Calculated properties

Task: estimate the r²SCAN+rVV10 with HSE06 band edges result for ZnSe(100) on a ZnAs2(100) substrate.
Answer: valence offset (film less substrate) -0.50 eV and conduction offset (film less substrate) 0.96 eV

Q: What does r²SCAN+rVV10 with HSE06 band edges give for Pnma NdScO3(001) on Pnma YScO3(001) (remark: 4f levels left out)?
A: The valence offset (film less substrate) is -0.17 eV and the conduction offset (film less substrate) is -0.35 eV.

Task: estimate the r²SCAN+rVV10 with HSE06 band edges result for tetragonal HfO2(001) on a SnF4(001) substrate.
Answer: valence offset (film less substrate) 1.79 eV and conduction offset (film less substrate) 2.55 eV

Q: What does r²SCAN+rVV10 with dielectric-dependent hybrid r²SCAN band edges give for Ga2AsP(100) [zincblende (110)] on a Si3Ge(112) [diamond structure (110)] substrate, lattice match 2 (remark: not checked against measurements)?
A: The valence offset (film less substrate) is -0.38 eV and the conduction offset (film less substrate) is 0.67 eV.

Task: estimate the r²SCAN+rVV10 with HSE06 band edges result for YNiSb(110) on a HfSiO4(101) substrate.
Answer: valence offset (film less substrate) 4.51 eV and conduction offset (film less substrate) -2.38 eV

Task: estimate the r²SCAN+rVV10 with HSE06 band edges result for SrIn2P2(10-10) on a KDyS2(10-14) substrate (remark: 4f levels left out).
Answer: valence offset (film less substrate) 2.59 eV and conduction offset (film less substrate) 0.43 eV

Task: estimate the r²SCAN+rVV10 with HSE06 band edges result for In4Sn3O12(100) on a cubic ZnS(110) substrate.
Answer: valence offset (film less substrate) -1.78 eV and conduction offset (film less substrate) -2.41 eV

Task: estimate the r²SCAN+rVV10 with HSE06 band edges result for GaP(110) on a Lu2WO6(001) substrate.
Answer: valence offset (film less substrate) 3.11 eV and conduction offset (film less substrate) 0.58 eV

Q: What does r²SCAN+rVV10 with HSE06 band edges give for Fm-3m SrTe(100) on P63/mmc MoSe2(0001)?
A: The valence offset (film less substrate) is 0.55 eV and the conduction offset (film less substrate) is 1.35 eV.

Q: What does r²SCAN+rVV10 with HSE06 band edges give for ZnGeAs2(110) on a ZnSnP2(110) substrate (remark: not checked against measurements)?
A: The valence offset (film less substrate) is 0.46 eV and the conduction offset (film less substrate) is -0.24 eV.

Task: estimate the r²SCAN+rVV10 with HSE06 band edges result for GeSb2Te4(0001) on a tetragonal HfO2(101) substrate.
Answer: valence offset (film less substrate) 3.67 eV

Task: estimate the r²SCAN+rVV10 with HSE06 band edges result for NaAlF4(010) on an In2O3(110) substrate.
Answer: valence offset (film less substrate) -3.32 eV and conduction offset (film less substrate) 3.37 eV

Q: What does r²SCAN+rVV10 with HSE06 band edges give for SiC2N4(100) on a RuSi(100) substrate?
A: The valence offset (film less substrate) is -1.50 eV and the conduction offset (film less substrate) is 3.37 eV.

Q: What does r²SCAN+rVV10 with HSE06 band edges give for P(010) on a monoclinic ZrO2(11-1) substrate?
A: The valence offset (film less substrate) is 3.22 eV and the conduction offset (film less substrate) is -1.59 eV.

Q: What does r²SCAN+rVV10 with HSE06 band edges give for ZrSiO4(100) on an AlSb(110) substrate?
A: The valence offset (film less substrate) is -4.53 eV and the conduction offset (film less substrate) is 0.41 eV.

Task: estimate the r²SCAN+rVV10 result for Si(110) on an AlGaAs2(112) [zincblende (110)] substrate, lattice match 3 (remark: not checked against measurements).
Answer: valence offset (film less substrate) 0.04 eV and conduction offset (film less substrate) -0.59 eV

Q: What does r²SCAN+rVV10 with HSE06 band edges give for K2O(110) on an YF3(010) substrate?
A: The valence offset (film less substrate) is 3.87 eV and the conduction offset (film less substrate) is -3.22 eV.

Q: What does HSE06 give for CuGaTe2(110) on a CuAlTe2(110) substrate, lattice match 3 (remark: this method missed its lab check)?
A: The valence offset (film less substrate) is 0.26 eV and the conduction offset (film less substrate) is -0.65 eV.

Task: estimate the r²SCAN+rVV10 with HSE06 band edges result for I4/mmm Sr2TiO4(001) on I41/amd TiO2(112).
Answer: valence offset (film less substrate) 2.64 eV and conduction offset (film less substrate) 2.58 eV

Task: estimate the r²SCAN+rVV10 with HSE06 band edges result for K3Sb(0001) on a MoSe2(0001) substrate.
Answer: valence offset (film less substrate) 1.00 eV and conduction offset (film less substrate) 0.47 eV

Q: What does r²SCAN+rVV10 with HSE06 band edges give for InGaSb2(001) [zincblende (100)] on a Lu2SiO5(10-1) substrate?
A: The valence offset (film less substrate) is 4.34 eV and the conduction offset (film less substrate) is -2.07 eV.

Task: estimate the r²SCAN+rVV10 result for CdGeAs2(110) on an AlInAs2(100) [zincblende (110)] substrate (remark: not checked against measurements).
Answer: valence offset (film less substrate) 0.21 eV and conduction offset (film less substrate) -0.80 eV

Task: estimate the r²SCAN+rVV10 with HSE06 band edges result for LaBO3(101) on a Bi12SiO20(100) substrate.
Answer: valence offset (film less substrate) -0.72 eV

Task: estimate the r²SCAN+rVV10 result for CuInSe2(101) on a ZnSnP2(101) substrate, lattice match 2 (remark: this method missed its lab check).
Answer: valence offset (film less substrate) -0.04 eV and conduction offset (film less substrate) -1.32 eV